Within PBEsol+DMFT, an As-for-Au substitution in A15 V3Au (1 out of 8) is found to have a largest lasting moment of a d shell in the paramagnet of 0.555 μB and a largest instantaneous moment of a d shell of 1.990 μB.

Within PBEsol+DMFT, Ru3NiAl4 (space group I4/mmm) is found to have a largest lasting moment of a d shell in the paramagnet of 0.102 μB and a largest instantaneous moment of a d shell of 1.371 μB.

Within PBEsol+DMFT, B2 CoAl (space group Pm-3m) is found to have a largest lasting moment of a d shell in the paramagnet of 0.150 μB and a largest instantaneous moment of a d shell of 1.313 μB.

Co4PtNi8 (space group C2/m) was studied in PBEsol+DMFT, where its largest lasting moment of a d shell in the paramagnet equals 1.326 μB, its largest instantaneous moment of a d shell equals 1.775 μB and its mass enhancement of the quasiparticles equals 2.819.

Within PBEsol+DMFT, KMnF4 (010) (space group P21/c) (thickness t = 3.8 Å) is found to have a largest lasting moment of a d shell in the paramagnet of 3.930 μB and a largest instantaneous moment of a d shell of 3.986 μB.

A freestanding sheet of Cu2TiTe3 (space group P21/m) (2L) was studied in PBEsol+DMFT, where its largest lasting moment of a d shell in the paramagnet equals 0.143 μB and its largest instantaneous moment of a d shell equals 1.594 μB.

Within PBEsol+DMFT, neutral Si on the Ni site in LaNiSiN (space group P4/nmm) (32-atom simulation cell) is found to have a largest lasting moment of a d shell in the paramagnet of 0.049 μB and a largest instantaneous moment of a d shell of 0.986 μB.

Within PBEsol+DMFT, the (0001) surface of Ni2Se3 (space group R-3c) (10.4 Å film) is found to have a largest lasting moment of a d shell in the paramagnet of 0.133 μB, a largest instantaneous moment of a d shell of 1.086 μB and a mass enhancement of the quasiparticles of 1.193.